First-principles data

At the r2SCAN+rVV10 level, the (010) surface of HgZn4SeTe4 in No. 8 (4.3 Å thick film) shows a calculated band-gap energy of 2.37 eV.